compound, space group, functional, theoretical band gap [eV]
LiCr2F6, No. 136, r2SCAN, 0.1